Computed values

With r²SCAN (on a learned potential's structures, which DFT didn't relax again where its forces were small, with any size correction from that potential's own relaxations), we obtain for 4H-SiC (P63mc) a migration barrier for interstitial Cu along the easiest path of 1.65 eV.